First-principles data

When scandium orthoniobate in #30 is calculated with DFT-PBEsol (remark: doubtful), the hole mass (harmonic mean over directions) is 2.763 m_e.
When Fr₂AsOF₅ in #107 is calculated with LMBJ (remark: doubtful), the hole mass (harmonic mean over directions) is 3.810 m_e.
We ran DFT-PBEsol on zinc metatitanate in #36 (remark: doubtful) and found that its hole mass (harmonic mean over directions) is 1.738 m_e.
When NaBeN in #194 is calculated with DFT-r2SCAN (remark: doubtful), the hole mass (harmonic mean over directions) is 0.670 m_e.
When CdSbO₂I in #11 is calculated with DFT (LDA), the hole mass (harmonic mean over directions) is 0.819 m_e.
When K₂SnHfSe₄ in #10 is calculated with r2SCAN+SOC (remark: doubtful: the gap is so narrow that the bands may be inverted), the hole mass (harmonic mean over directions) is 0.286 m_e.
When Pb₃SO₄I₂ in #38 is calculated with DFT-HSE06 (remark: doubtful), the hole mass (harmonic mean over directions) is 1.033 m_e.
We ran EV93 on BaZnOSe in Cmcm and found that its hole mass (harmonic mean over directions) is 0.667 m_e.
We ran vdW-DF-cx on Mg₂Ga₂O₅ in #160 (remark: doubtful) and found that its hole mass (harmonic mean over directions) is 1.600 m_e.
We ran DFT (LDA) on Al₃B₂P₃As₂ in #160 (remark: doubtful: the gap is so narrow that the bands may be inverted) and found that its hole mass (harmonic mean over directions) is 0.344 m_e.
When PbB2Se3S in C2 is calculated with DFT-r2SCAN, the hole mass (harmonic mean over directions) is 0.488 m_e, the highest zone-centre vibration of the computed cell is 731.0 cm⁻¹ and the energy of mixing from PbB2Se4 and PbB2S4 in the I422 structure is 3.158 meV/atom.
We ran vdW-DF-C09 on W₄S₆TeSe in #8 and found that its hole mass (harmonic mean over directions) is 0.770 m_e and its energy of mixing from W2S3Se and W2S3Te in the Pm structure is 1.221 meV/atom.
When CsPbAlCl₆ in #149 is calculated with DFT-PBEsol (remark: doubtful), the hole mass (harmonic mean over directions) is 5.318 m_e.
Experiment gives AgCl (Fm-3m) a shear modulus of 8.1 GPa (rock salt, 300 K, Hill average of single-crystal constants, ultrasonic pulse), a Young's modulus of 19.98 GPa (face centered cubic), a C11 of 60.1 GPa (NaCl type, single crystal, 298 K) and a C12 of 36.2 GPa (single crystal, 293 K, ultrasonic). We ran DFT-PBEsol on rock-salt AgCl in Fm-3m and found that its hole mass (harmonic mean over directions) is 0.632 m_e, its shear modulus (Hill average) is 7.75 GPa, its Young's modulus (Hill average) is 22.25 GPa, its elastic constant C11 is 77.80 GPa and its elastic constant C12 is 46.12 GPa.
When K₆Au₂IBr₃ in #5 is calculated with DFT-r2SCAN, the hole mass (harmonic mean over directions) is 3.259 m_e.
When LiRuBr₄ in #82 is calculated with PBEsol+SOC (remark: doubtful), the hole mass (harmonic mean over directions) is 2.725 m_e.